Calculations on a freestanding (110)-oriented tetragonal Hf0.5Zr0.5O2 (P42/nmc) thin film with a thickness of 6 cation layers (indexing cell 3.6 × 3.6 × 5.2 Å, Hf–Zr alternating-plane order, faces terminated with 1 × (2 N in place of 3 O) each per 26 Å² cell) with one-shot HSE06 on r2SCAN+rVV10 orbitals and geometries (remark: not checked against measurements; the bare film is only metastable; it may have no barrier to the lower form; only metastable) yield a reaction energy per 3 O replaced by 2 N in the bare film, consuming NH3 and releasing H2O (negative if favorable) of 4.634 eV and a shift in bulk-based ionization potential from the bare-slab value (averaged over both surfaces) of -0.59 eV.